ωB97M-V//ωB97X-D3(BJ) run on gaseous SiF2(StBu), name: (tert-butanethiolato)difluorosilicon (remark: not checked against measurements) finished: adiabatic electron affinity = 2.34 eV